We ran rev-vdW-DF2 on the reaction Rh(acac)3* → Rh(acac)2* + acac* on Rh(111) precovered with 2.5 CH3 per nm² (1.57 nm² cell, acac: acetylacetonate) (remark: the layer rearranges into a higher form than its reference, and a lower one may exist; the search may have missed a lower arrangement of the layer; DFT didn't follow the whole path; the saddle is mainly another motion than the bond's breaking) and found that its rhodium-oxygen distance in the activated complex (bond being broken) is 2.76 Å, its ν‡ (magnitude of the imaginary frequency, fixed slab) is 86 cm^-1, its q$_{Bader}$(ads) at the TS is -1.02 e and its change in forward activation energy on including zero-point energy is -0.08 eV.